Crystal & Symmetry & Case & Functional & Remark & Result \\
\hline
ordered Hf$_{0.5}$Zr$_{0.5}$O$_{2}$ & No. 31 & -3% uniaxial deformation along [100] & PBEsol & - & volume 9.7 Å3/atom \\
TiMoNiAl & F-43m & - & LDA & - & volume 13.4 Å3/atom \\
CsLiZrBr4Cl2 & C2 & - & PET-MAD-S 1.6 (machine-learned potential) & - & ΔH$_{f}$ -2.00 eV per atom \\
LuZr3N4 & Cmmm & - & HSE06 & - & density of states within about 0.2 eV of the Fermi energy 0.239 states/eV per atom \\
SrRh2Sn2 & I4/mmm & - & r²SCAN+SOC & - & volume 22.7 Å3/atom \\
Ga$_{2}$PdRh$_{3}$ & No. 10 & - & optPBE-vdW & - & volume 14.4 Å3/atom \\
ordered Pd$_{2}$Ge$_{0.5}$Si$_{0.5}$ & No. 99 & - & vdW-DF3-opt2 & - & volume 15.1 Å3/atom \\
As$_{2}$Ga$_{5}$InP$_{4}$ & No. 156 & using the InAl$_{5}$P$_{4}$As$_{2}$ cell parameters & r²SCAN & - & calculated E$_{gap}$ 0.81 eV \\
Ca$_{3}$InO & No. 221 & - & PBEsol & - & density of states within about 0.4 eV of the Fermi energy 0.547 states/eV per atom \\
RhVZr$_{2}$ & No. 123 & - & r²SCAN & - & density 7.854 g cm⁻³; average nearest-neighbour interatomic distance 2.844 Å; lattice constant a 3.261 Å; lattice parameter c 6.684 Å; avg. NN distance at the Zr site (14 neighbors) 3.037 Å \\
CsGeHgRbSe$_{4}$ & No. 23 & - & SCAN+rVV10 & - & electron effective mass 0.47 mₑ \\
AuCu$_{4}$In & No. 216 & - & HSEsol & - & B$_{0}$ 130 GPa \\
CdHfN$_{2}$ & No. 166 & biaxially strained by -0.8% in the (0001) plane & r²SCAN & doubtful: two programs disagree under PBEsol & birefringence (n$_{e}$ − n$_{o}$) -0.155 \\
CGe$_{4}$Si$_{5}$ & No. 160 & - & PBEsol & - & wavenumber of the lowest-lying optical phonon at the Brillouin zone centre (negative if imaginary) 60.07 cm-1 \\
In2AlGaS4 & Cm & +0.5% biaxial strain in the (010) plane & r²SCAN & - & wavenumber of the lowest-lying optical phonon at the Brillouin zone centre (negative if imaginary) 36.38 cm-1; direction-averaged optical dielectric constant 7.606; n$_{avg}$ (long-wavelength limit, mean over directions) 2.758 \\
TiSnS4 & P-3m1 & +0.75% biaxial strain in the (0001) plane & r²SCAN+rVV10 & - & calculated E$_{gap}$ 0.63 eV \\